Calculated properties

tantalum niobium vanadium oxide Ta2NbVO10 (#6), neutral Nb antisite on the Ta site (Nb_Ta) (site 1 of 2), 28-atom cell, from the pure elements | DFT (PBE) (remark: doubtful: it includes the strain energy of another functional's geometry) | formation enthalpy: 0.57 eV
Mg2AlN2I (#119), neutral I vacancy (V_I), 30-atom cell, from the pure elements | DFT (PBEsol) | formation enthalpy: 2.04 eV
indium gallium aluminum antimonide InGa2AlSb4 (#1), neutral Ga antisite on the Al site (Ga_Al), 32-atom cell, from the pure elements | DFT (PBEsol) | formation enthalpy: -0.02 eV
Mo2Ta2CN3 (#156), neutral Mo antisite on the Ta site (Mo_Ta) (next to 6 N), 32-atom cell, from the pure elements | PET-MAD-S 1.6 (machine-learned potential) | formation enthalpy: 1.18 eV
indium gallium phosphide In3GaP4 (#115), neutral Cu interstitial (Cu_i), under +1.6% of biaxial strain in the (001) plane (on the ordered crystal's own axes), 32-atom cell, from the pure elements | MACE-MPA-0 (machine-learned potential) | formation enthalpy: 1.26 eV
Si2GeO6 (#5), neutral Si self-interstitial (Si_i), 36-atom cell, from the pure elements | DFT (PBE) (remark: doubtful: it includes the strain energy of another functional's geometry) | formation enthalpy: 2.27 eV
NbTi3C2Si2 (#25), neutral Si antisite on the Nb site (Si_Nb), 32-atom cell, from the pure elements | PET-OMAD-S (machine-learned potential) | formation enthalpy: 0.34 eV
Pt-Cu compound PtCu5 (#65), neutral Pt antisite on the Cu site (Pt_Cu) (site 3 of 3), 36-atom cell, Pt-rich | DFT (PBEsol) | formation enthalpy: -0.23 eV
WMoSe2Te2 (#187), neutral W vacancy (V_W), 24-atom cell, from the pure elements | rev-vdW-DF2 | formation enthalpy: 4.37 eV
pyrite-type NiS2 (#205), neutral Ni vacancy (V_Ni), 24-atom cell, Ni-rich | PET-OMat-S (machine-learned potential) | formation enthalpy: 0.82 eV
Zn6S5Se (P3m1), neutral Zn vacancy (site 6 of 6), 36-atom cell, from the pure elements | DFT (PBEsol) | formation enthalpy: 4.04 eV
zirconium titanium oxide Zr3TiO8 (#121), neutral Ti self-interstitial (Ti_i), 24-atom cell, from the pure elements | DFT-LDA (remark: doubtful: it includes the strain energy of another functional's geometry) | formation enthalpy: 0.32 eV